formula; symmetry; case; functional; remark; result
SiMe3(OMe) adsorbed on Mo(110), with half a layer of O in threefold hollows (2×1); -; coverage 0.89 per nm², reacted: split into SiC3H9 (on O) and CH3O (on Mo), 1 Si-O bond opened; r2SCAN+rVV10; "not checked against measurements; other products may be lower"; energy of reactive adsorption from the gas phase, negative for exothermic adsorption -2.00 eV
InGaZnO4; P2/m; Li on Zn's site, Ga and Zn ordered in rows, charge +1, spin 1, about C1 symmetry, nucleus: Ga with 5 O at 1.87 to 2.13 Å, 1.91 Å from the atom with the most spin; DD-PBE0 on HSE06 geometries; the isotropic part lacks core polarization; "Fermi contact term for ⁶⁹Ga -40.1 MHz; ⁶⁹Ga anisotropic hyperfine parameter b (A∥ = a + 2b) -0.53 MHz"
monoclinic HfZrO₄ (hafnium zirconate); Pc; W_Hf defect, net magnetization 3 μB (q = -1), 2 μB (q = -2); r²SCAN; "one charge is never the lowest (negative U); the host also self-traps holes; from an extrapolated curve; such barriers missed their lab check, and real ones can be far lower"; non-radiative hole-capture barrier by Marcus theory, starting from charge state -2 2.13 eV
amorphous ternary oxide containing indium and zinc in a mole ratio of 2 to 1; -; "In atom (bonded to 6 O; 3.07 Å from the defect) at interstitial H (charge -1; as a hydroxyl; nearest metals Zn at 2.2 Å, In at 2.6 Å, Zn at 2.9 Å, In at 3.1 Å and In at 3.1 Å)"; r²SCAN; "not checked against measurements; a learned potential made the glass; the structure isn't a minimum in HSE06; it may ionize in a larger cell; metals trap two of the electrons, and in HSE06 such forms are almost never as stable as charge +1; includes a lasting rearrangement of the glass; without the cell's charged background, about 0.2 eV higher per unit of positive charge; with the core hole its sign may differ"; "initial-state In 1s core-level shift (CLS) from the mean In binding energy in the defect-free film 0.18 eV; ΔE_B(In 1s, initial state) with respect to the same site in the defect-free cell 0.12 eV"
gaseous SnMe3⁺; -; singlet, cation of: trimethyltin; ωB97X-D3(BJ); -; ZPE 2.946 eV
bare (1̄11) surface of monoclinic HfO₂; -; "Cl atom (bonded to Zr, and to Hf of the surface; one of 2 alike) of intact adsorbed ZrCl4, surface coverage 0.76 nm⁻²"; r2SCAN on r2SCAN+rVV10 geometries; partly dissociated, with a bond stretched by over 18%; "ground-state partial charge on Cl from Bader analysis -0.68 e; q_Bader(Cl) with the core hole (hole charge included) 0.04 e; ΔN_Bader of the adsorbate (core-hole state minus ground state, overestimates charge transfer) 0.22; peak-to-peak variation of the initial-state chlorine 2p3/2 shift among like atoms 0.31 eV"
IrO₂(110)-supported Ir_2 cluster (bare support); -; putative global minimum, unreacted with the surface; RPBE; "the same calculation in r2SCAN+rVV10 missed its lab check; the thin slab distorts"; "excess energy per atom relative to the bulk metal 2.10 eV; mean adsorption energy per atom relative to free atoms (positive = exothermic) 4.42 eV"
Si₃Ge (P-4m2) doped with indium to 7.5×10²⁰ cm⁻³ (2.08% of the silicon sites); -; ordered alloy, periodic array of neutral dopants, site beside 2 Si and 2 Ge, at the undoped r2SCAN lattice, site symmetry mm2, no spin-orbit coupling; LAK on r2SCAN geometries; "the same calculation in HSE06 missed its lab check; another form is close in energy, and other methods may prefer it"; theoretical doping-induced change in the separation of the host-like conduction and valence band edges -0.132 eV
Bi impurity at the Σ7 (321)[1̄11] symmetric tilt grain boundary of face-centered cubic Au; -; A = 0.95 nm² per solute; RPBE; "only its sign in r2SCAN was checked against measurements; the fracture surfaces are metastable"; Δ(2γ_int) per solute atom in the Rice-Wang model, solute at its most stable site on either fracture surface (negative = embrittling) -0.72 eV
alpha-quartz silicon dioxide; -; Ge_Si–C_O, charge -1, C1 symmetry, local vibrational mode: the only one, an asymmetric Si-C-Ge stretch, in a phonon gap; r²SCAN; -; "KE(defect C)/KE(mode) 0.57; fraction of the mode's kinetic energy on a Si atom 1.77 Å from the defect's C atom 0.12; kinetic energy distribution (KED) fraction for one oxygen atom in the vicinity of the defect 0.11; fraction of the mode's kinetic energy on a Ge atom 1.82 Å from the defect's C atom 0.02; angle between the c axis and the displacement of the defect C atom 58 °"
hexagonal InAs (indium(III) arsenide); P6₃mc; (0001) I1 intrinsic stacking fault, spacing between periodic images d = 53 Å; HSE06 on r2SCAN geometries; -; theoretical band gap of the perfect crystal 0.395 eV
amorphous Si₃N₄ surface with 4.3 NH₂ nm⁻² and 4.3 NH nm⁻²; -; "reaction Mo(CO)6 → MoC6O6(NH2)* (in which the surface's Si-N bond parts, with what it took from the surface in brackets) at a full inhibitor layer of benzenethiol (bound by PhSH + NH2* → C6H5S* + NH3; 3.4 per nm²), cell footprint 1.16 nm², gas pressure set to 10 Pa"; transition-state theory on HSE06-D3(BJ)//r2SCAN+rVV10; "not checked against measurements; its edge-sharing tetrahedra may be unusually reactive; one patch of a glass that a learned potential made; the slab has a lower form; with estimated vibrations"; "log10(r_net / s⁻¹) per site at 150 °C, competing reactions neglected -30.8; log10(r_net / s⁻¹) per site at 250 °C, competing reactions neglected -25.0; log10(r_net / s⁻¹) per site at 350 °C, competing reactions neglected -21.0"
HCl on the hydroxylated (111) surface of cubic bixbyite Y₂O₃, 3.1 bridging OH nm⁻²; -; molecular adsorbate, areal density 0.52 nm⁻²; ωB97M-V//r2SCAN+rVV10; "not checked against measurements; at best metastable, as a reacted form is lower in r2SCAN+rVV10"; adsorption energy E_ads (negative = exothermic) -0.36 eV
clean Ru(0001); -; (diisopropylamino)silane adsorbed, 1.01 nm² of surface per supercell; optB88-vdW//r2SCAN+rVV10; "not checked against measurements; a lower, reacted state exists"; energy change on adsorption of the intact molecule (negative if bound) -0.94 eV
hydroxylated monoclinic ZrO2(-111), with 4.5 bridging OH per nm²; -; "reaction C5H7O2* + H2 → Hacac + H* at a full inhibitor layer of acetylacetone (enol) (bound by Hacac + OH* → C5H7O2* + H2O; 3.0 per nm²), 1.33 nm² cell"; rev-vdW-DF2//r2SCAN+rVV10; r2SCAN+rVV10 missed its lab check on layers' densities and losses; "activation barrier from the adsorbed state 2.21 eV; transition-state energy relative to the separated reactants 2.16 eV; reaction energy from the separated reactants to the adsorbed products 1.90 eV; reaction energy from the separated reactants to the separated products 2.49 eV; E_des of the gaseous product 0.59 eV"
sinoite (disilicon dinitride oxide); -; Hᵢ–V_N, spin-1/2 center with charge -1 and roughly C1 symmetry; r2SCAN on HSE06 geometries; this charge is never the stable one; "net spin magnetization summed over all H sites 0.12 electrons; net spin magnetization summed over all N sites 0.20 electrons; net spin magnetization summed over all O sites 0.06 electrons; net spin magnetization summed over all Si sites 0.63 electrons"
layered Ruddlesden-Popper perovskite Sr₃Zr₂O₇; -; (001) film at 0% biaxial strain, space group Cmc21, the ideal Ruddlesden-Popper cell's axes a ≤ b; LDA; "the same calculation in r2SCAN+rVV10 missed its lab check; r2SCAN+rVV10 missed a lab check of how strain shifts anatase's soft mode"; "frequency of the a-polarised soft phonon 143 cm⁻¹; soft phonon frequency for polarization along b 143 cm⁻¹; soft-mode frequency along the c axis 159 cm⁻¹; soft-mode dielectric strength normalised to the sum over all polar phonons (E ∥ a) 0.17; ratio of the soft-mode dielectric strength to the ionic permittivity along b 0.17; soft-mode fraction of the ionic dielectric constant along c 0.16"
SiH₂Cl₂ on hydroxylated β-phase Ga₂O₃(010), 5.8 terminal and 5.8 bridging OH per nm²; -; molecular adsorbate, areal density 0.73 nm⁻²; rev-vdW-DF2//r2SCAN+rVV10; "not checked against measurements; at best metastable, as a reacted form is lower in r2SCAN+rVV10; a bond of the surface opens"; adsorption energy E_ads (negative = exothermic) -0.72 eV
C_Si at the (211) twin boundary in C11b WSi₂; -; A = 0.85 nm² per solute; RPBE; not checked against measurements; E_seg at the most stable segregation site, relative to a substitutional site in bulk WSi₂ (negative if bound) -1.76 eV
polycrystalline fcc Al BEOL interconnect line with a 1 nm non-conducting liner; -; trench twice as deep as wide, 295 K, diffuse walls, no grain boundaries; PBEsol + a Boltzmann-Landauer line model; "not checked against measurements; some of the line model's inputs missed their lab checks"; resistance per unit length for a 12 nm wide trench 252 Ω/μm
AlH₂Cl adsorbed on the Al-terminated RuAl(100) surface; -; -; rev-vdW-DF2; -; "shortest Al-Ru distance (adsorbate Al, surface Ru) 2.55 Å; shortest adsorbate-surface Al-Al bond length 2.56 Å; shortest H-Al distance (adsorbate H, surface Al) 1.80 Å; adsorbate Al–Cl bond length 2.15 Å; adsorbate Al–H bond length 1.73 Å"
gaseous InMe(tBu); -; name: (tert-butyl)(methyl)indium; binary-encounter-Bethe (BEB) theory on Hartree-Fock orbitals with an ωB97M-V threshold; not checked against measurements; "maximum total ionisation cross section by electron impact 18.4 Å²; position of the maximum in the electron ionisation cross-section 72 eV"
GaEt3 adsorbed on Si(100)-(2×1), with one Cl on each dimer atom; -; molecular adsorbate, areal density 0.85 nm⁻²; r2SCAN+rVV10; at best metastable, as a reacted form is lower in r2SCAN+rVV10; "total Bader charge summed over the adsorbate atoms, net of nuclear charge 0.00 e; ΔE_vac on adsorption 0.09 eV"
Zr-doped o-HfO₂ (Pca2₁) at 25% of the cation sites, with the dopants layered in successive adjacent cation planes perpendicular to a; -; mechanically free, Hf₂₄Zr₈O₆₄ cell, monodomain, long axis as 1, polarization as 3, sign of P taken from the fluorite reference; r2SCAN+rVV10; -; "e33^clamped-ion 0.63 C m⁻²; e33^int -2.10 C m⁻²; clamped-ion elastic stiffness C33 446 GPa"